Calculated properties

Calculations on InGa2AlSb4 (Pmm2) (-1% uniaxial strain along [100]) with PET-OMAD-S (machine-learned potential) yield a total energy per atom referenced to zero strain of 0.633 meV per atom and an axial stress under uniaxial loading (tensile positive) of -0.661 GPa.
Calculations on In$_3$GaAs$_4$ (R3m, No. 160) (+3.6% uniaxial strain along [0001]) with rev-vdW-DF2 yield a total energy per atom referenced to zero strain of 9.456 meV per atom and an axial stress under uniaxial loading (tensile positive) of 3.009 GPa.
Calculations on Ta3NbO10 (Pm) (-1.2% biaxial strain in the (010) plane) with SevenNet-l3i5 (machine-learned potential) yield a total energy per atom referenced to zero strain of 7.013 meV per atom and a mean in-plane stress (negative in compression) of -6.831 GPa.
With r2SCAN, we obtain for Si$_5$Ge$_3$ (P$\bar{4}$3m, No. 215) (-1.5% uniaxial strain along [110]) a total energy per atom referenced to zero strain of 2.447 meV per atom and an axial stress under uniaxial loading (tensile positive) of -2.494 GPa.
Calculations on NbV (Cmmm, No. 65) (+2.4% biaxial strain in the (010) plane) with PBEsol (remark: doubtful: the smearing may have much effect on the result) yield a total energy per atom referenced to zero strain of 11.75 meV per atom.
Calculations on WMo3S8 (Imm2) (-2.25% biaxial strain in the (010) plane) with PBE+D3(BJ) yield a total energy per atom referenced to zero strain of 16.99 meV per atom and a mean in-plane stress (negative in compression) of -7.045 GPa.
With GFN1-xTB (tight binding), we obtain for In5GaN6 (P3m1) (-3% biaxial strain in the (0001) plane) a total energy per atom referenced to zero strain of 13.76 meV per atom and a mean in-plane stress (negative in compression) of -4.495 GPa.
Calculations on Bi$_4$S$_3$Te$_3$ (R3m, No. 160) (+1% biaxial strain in the (0001) plane, other dimensions held) with MACE-MPA-0+D3(BJ) (machine-learned potential) yield a total energy per atom referenced to zero strain of 1.757 meV per atom and a mean in-plane stress (negative in compression) of 0.919 GPa.
Calculations on Hg$_2$STe (P3m1, No. 156) (-2% biaxial strain in the (0001) plane) with LDA yield a total energy per atom referenced to zero strain of 6.157 meV per atom and a mean in-plane stress (negative in compression) of -1.688 GPa.
With PET-MAD-S 1.6+D3(BJ) (machine-learned potential), we obtain for cubic perovskite SrSnO$_3$ (-1% uniaxial strain along [001]) a total energy per atom referenced to zero strain of 1.287 meV per atom and an axial stress under uniaxial loading (tensile positive) of -3.152 GPa.
Calculations on Ti3TaAl8 (Imm2) (-2% biaxial strain in the (010) plane) with EAM (force field) (remark: doubtful: it relaxed to a cell whose proportions differ from the given one's by over 8%) yield a total energy per atom referenced to zero strain of 2.760 meV per atom and a mean in-plane stress (negative in compression) of -1.381 GPa.
Calculations on GeSi$_2$O$_6$ (C222, No. 21) (+0.75% biaxial strain in the (001) plane) with PBE yield a total energy per atom referenced to zero strain of 0.554 meV per atom and a mean in-plane stress (negative in compression) of 0.880 GPa.
Calculations on Pt$_2$PdNiGe$_4$ (Pm, No. 6) (-3% uniaxial strain along [001]) with PET-OMat-S (machine-learned potential) yield a total energy per atom referenced to zero strain of 4.568 meV per atom and an axial stress under uniaxial loading (tensile positive) of -3.017 GPa.
With MEAM (force field), we obtain for MnFeNi (P3m1, No. 156) (+5.4% shear strain between [0001] and [1-100]) a total energy per atom referenced to zero strain of 5.162 meV per atom and a shearing stress of 2.728 GPa.
Calculations on TiGeO$_4$ (Cmmm, No. 65) (-1% biaxial strain in the (100) plane) with rigid-ion Morse (force field) yield a total energy per atom referenced to zero strain of 3.441 meV per atom and a mean in-plane stress (negative in compression) of -5.660 GPa.
With MEAM (force field), we obtain for 24R-SiC (+1.6% biaxial strain in the (10-10) plane) a total energy per atom referenced to zero strain of 7.634 meV per atom and a mean in-plane stress (negative in compression) of 7.262 GPa.
With AM05, we obtain for rock-salt LaP (Fm-3m) (+1.2% shear strain between [110] and [001]) a total energy per atom referenced to zero strain of 0.426 meV per atom and a shearing stress of 0.424 GPa.
Calculations on PdNi$_3$ (Cmmm, No. 65) (-1% uniaxial strain along [001]) with MACE-MPA-0 (machine-learned potential) yield a total energy per atom referenced to zero strain of 0.888 meV per atom and an axial stress under uniaxial loading (tensile positive) of -2.385 GPa.
Calculations on BN (F-43m) (+1% biaxial strain in the (001) plane) with PBE+D4 yield a total energy per atom referenced to zero strain of 3.064 meV per atom and a mean in-plane stress (negative in compression) of 8.646 GPa.
With PBEsol, we obtain for Ba3ZrTi2O9 (Cmm2) (+1.6% biaxial strain in the (100) plane, other dimensions held) a total energy per atom referenced to zero strain of 6.346 meV per atom and a mean in-plane stress (negative in compression) of 4.930 GPa.
Calculations on willemite-II Si$_3$N$_4$ (I$\bar{4}$3d, No. 220) (+0.75% uniaxial strain along [111]) with PBEsol yield a total energy per atom referenced to zero strain of 0.758 meV per atom and an axial stress under uniaxial loading (tensile positive) of 3.596 GPa.
Calculations on TaMoAs$_2$I$_2$ (Cm, No. 8) (-2% uniaxial strain along [010]) with PBE+D3(BJ) yield a total energy per atom referenced to zero strain of 4.181 meV per atom and an axial stress under uniaxial loading (tensile positive) of -2.961 GPa.
Calculations on NaCl-type SnAs (+3.6% shear strain between [110] and [001]) with CHGNet 0.3.0 (machine-learned potential) yield a total energy per atom referenced to zero strain of 0.117 meV per atom and a shearing stress of 0.044 GPa.
Calculations on Rb2NaAgTi2O6 (C2) (+6.75% shear strain between [001] and [010]) with r2SCAN yield a total energy per atom referenced to zero strain of 5.538 meV per atom and a shearing stress of 1.790 GPa.
Calculations on Bi$_5$SbSe$_6$ (P3m1, No. 156) (+2.25% shear strain between [1-100] and [0001]) with LDA yield a total energy per atom referenced to zero strain of 1.757 meV per atom and a shearing stress of 0.903 GPa.
Calculations on rock-salt NaH (+2% biaxial strain in the (001) plane, other dimensions held) with PBE yield a total energy per atom referenced to zero strain of 1.813 meV per atom and a mean in-plane stress (negative in compression) of 1.021 GPa.
Calculations on α-quartz SiO$_2$ (-2.4% uniaxial strain along [0001]) with PBE+D3 yield a total energy per atom referenced to zero strain of 2.483 meV per atom and an axial stress under uniaxial loading (tensile positive) of -2.499 GPa.
With r2SCAN, we obtain for Ba$_2$ZrTiO$_6$ (P4/mmm, No. 123) (-1.5% uniaxial strain along [110]) a total energy per atom referenced to zero strain of 2.818 meV per atom and an axial stress under uniaxial loading (tensile positive) of -4.087 GPa.
Calculations on a free-standing 2D crystal of HfTiSe$_4$ (+2% uniaxial strain along a shortest lattice vector) with PET-OMAD-S (machine-learned potential) yield a total energy per atom referenced to zero strain of 2.721 meV per atom and a uniaxial membrane stress (negative in compression) of 1.148 N/m.
Calculations on Ga2AlAsSb2 (P3m1) (+1% biaxial strain in the (0001) plane) with PBEsol yield a total energy per atom referenced to zero strain of 1.995 meV per atom and a mean in-plane stress (negative in compression) of 1.173 GPa.
With SevenNet-l3i5+D3(BJ) (machine-learned potential), we obtain for InN (+3% biaxial strain in the (10-10) plane, other dimensions held) a total energy per atom referenced to zero strain of 25.03 meV per atom and a mean in-plane stress (negative in compression) of 8.012 GPa.
With Tersoff (force field), we obtain for 4H-Ge (+2.25% biaxial strain in the (10-10) plane) a total energy per atom referenced to zero strain of 11.94 meV per atom and a mean in-plane stress (negative in compression) of 3.620 GPa.